DFT results

The (101) surface of Co6AlSi (P4/mmm) was studied in r2SCAN meta-GGA, where its surface energy equals 2.46 J/m².
The (10-10) surface of WReC2 (P63/mmc) was studied in r2SCAN meta-GGA, where its surface energy equals 3.17 J/m².
Within r2SCAN meta-GGA, a tetragonal Er2Y2Fe2NiCuC4(102) slab (P-4m2) (remark: perhaps lowered by a distortion) is found to have a surface energy of 2.00 J/m².
a triclinic CuSe4S2Br2(011) slab (P-1) was studied in r2SCAN+rVV10, where its surface energy equals 0.17 J/m².
Within r2SCAN meta-GGA, a triclinic CoPd5Si2(011) slab (P-1) is found to have a surface energy of 1.46 J/m².
a monoclinic Sr2Al2SiO7(100) slab (P21) was studied in r2SCAN meta-GGA, where its surface energy equals 1.23 J/m².
Within r2SCAN+rVV10, the (11-23) surface of V3Tc3MnRu (R3m) is found to have a surface energy of 3.47 J/m².
a monoclinic HfSe2S(10-1) slab (P21/m) was studied in r2SCAN+rVV10, where its surface energy equals 0.31 J/m².
Within r2SCAN meta-GGA, a cubic Nb6BiSb(100) slab (F4132) is found to have a surface energy of 2.01 J/m².
Within r2SCAN+rVV10, an orthorhombic SrMg2O3(011) slab (Immm) is found to have a surface energy of 1.42 J/m².
Within r2SCAN meta-GGA, a tetragonal MnGa(213) slab (I41/amd) is found to have a surface energy of 1.37 J/m².
a cubic Y2CuTe4(310) slab (Fd-3m) was studied in r2SCAN meta-GGA, where its surface energy equals 0.33 J/m².
Within r2SCAN meta-GGA, an orthorhombic CuZnGaS3(001) slab (C222) is found to have a surface energy of 0.62 J/m².
Within r2SCAN meta-GGA, the (103) surface of MnFe (P4/nmm) is found to have a surface energy of 2.13 J/m².
Within r2SCAN meta-GGA, a rhombohedral CaBe5P4(10-11) slab (R3m) (remark: may be polar) is found to have a surface energy of 0.58 J/m².
Within r2SCAN meta-GGA, an orthorhombic VNiB(101) slab (Pnma) (spin-restricted) is found to have a surface energy of 3.59 J/m².